First-principles data

Ca$_3$SnF$_2$ (Cmcm), 1 GPa
functional: PBEsol
remark: doubtful
mean electron effective mass: 0.47 electron masses

Pb$_3$Ge$_2$SSe$_4$ (R3m)
functional: r²SCAN
mean electron effective mass: 0.21 electron masses

C7H16F3NO3S (P-1), at 1 GPa
functional: HSE06+D3
mean electron effective mass: 1.09 electron masses

MgCd4Zn3S8 (P3m1), +0.8% uniaxial strain along [0001]
functional: r²SCAN
mean electron effective mass: 0.20 electron masses

SrAg2Se2 (C2/c), on the lattice of SrAg2Te2
functional: HSE06
mean electron effective mass: 0.19 electron masses

SiN2 (Pa-3), +1.2% biaxial strain in the (001) plane
functional: r²SCAN
mean electron effective mass: 0.62 electron masses

carbon ditelluride (P4$_2$/mnm)
functional: rMS-RPBEl
mean electron effective mass: 0.64 electron masses

Y$_4$Ta$_2$O$_{11}$ (P$\bar{1}$)
functional: r²SCAN
mean electron effective mass: 2.71 electron masses